Si(001) with an overlayer of Si₄O₅N₂, N atom (bonded to 3 Si at 1.69 to 1.94 Å; 4.3 Å from the defect's centre; 1.8 Å into the amorphous Si4O5N2 from the interface) at a Si dangling bond (backed by three Si, a model of the Pb1 centre) with added O (charge -1; 0.2 Å into the Si from the interface) in a stack; HSE06 (remark: one small model of the interface); intrinsic-atomic-orbital (IAO) charge of N (ground state) -1.13 e
SiO₂ on the polar planes of GaN, N atom (bonded to 1 Si at 1.83 Å and 3 Ga at 1.93 to 1.96 Å; 3.1 Å from the defect's centre; 0.7 Å into the GaN from the interface at the N face (000-1) of GaN) at an N dangling bond (backed by three Ga) with O in place of the N (charge 0; 1.1 Å into the GaN from the interface at the N face (000-1) of GaN) in a stack; HSE06 (remark: one small model of the interface); intrinsic-atomic-orbital (IAO) charge of N (ground state) -0.93 e
Al₂O₃ on (0001)-oriented GaN, N atom (bonded to 3 N at 1.52 to 1.54 Å; 0.2 Å from the defect's centre; 6.0 Å into the GaN from the interface at the Ga face (0001) of GaN) at a Ga vacancy (charge +3; 6.1 Å into the GaN from the interface at the Ga face (0001) of GaN) in a stack; HSE06 (remark: one small model of the interface; the glass has partly ordered; atoms move off their sites); intrinsic-atomic-orbital (IAO) charge of N (ground state) 0.03 e